First-principles data

InP (space group F-43m), in shear on (111) along [11-2], other stresses relaxed / r2SCAN / distance between the In-P neighbours that the load stretches most (at 0% shear strain) 2.558 Å / distance between the In-P neighbours that the load stretches most (at 1.4% shear strain) 2.558 Å / distance between the In-P neighbours that the load stretches most (at 3.5% shear strain) 2.558 Å / distance between the In-P neighbours that the load stretches most (at 7% shear strain) 2.561 Å / distance between the In-P neighbours that the load stretches most (at 10.5% shear strain) 2.565 Å / distance between the In-P neighbours that the load stretches most (at 14% shear strain) 2.571 Å